Calculated properties

When Co3ScGe2 (space group C2/m) is calculated with r²SCAN, the mean atoms-in-molecules (AIM) charge on Sc is 1.62 e, the mean atoms-in-molecules (AIM) charge on Co is -0.21 e and the mean atoms-in-molecules (AIM) charge on Ge is -0.50 e.

When SnInMg2La (space group Cmcm) is calculated with r²SCAN, the electronic density of states at the Fermi level N(E_F) is 0.34 per eV per atom.

When Ba3CaLa2Cu6O13 (space group Cm) is calculated with r²SCAN, the antiferromagnetic transition temperature is 230 K, the T_MFA is 405 K and the Weiss temperature θ_W is -288 K.

We ran r²SCAN on Sn2Mg2Ca (space group I4/mmm) and found that its reflectance at 450 nm is 49 %, its reflectance at 550 nm is 56 %, its reflectance at 633 nm is 55 % and its reflectance at 650 nm is 54 %.

We ran r2SCAN + SOC on NbCa7Si2N9 (space group P21/m) and found that its valence-band spin splitting is 0.00 meV, its linear spin-splitting coefficient for holes is 0.00 eV Å, its spin-splitting energy ΔE (CB) is 0.00 meV and its SOC-induced spin-splitting parameter α (conduction band) is 0.00 eV Å.

We ran r²SCAN on Pt14VTa (space group P4/mmm) and found that its calculated band-gap energy (incl. SOC) is 0.00 eV.

When CH4NaO7P2Sm (space group P21/c) is calculated with HSE06 (remark: 4f levels left out), the calculated band gap is 7.3 eV.

We ran r²SCAN on AuTa4C3 (space group P63/mmc) and found that its compression modulus is 271 GPa.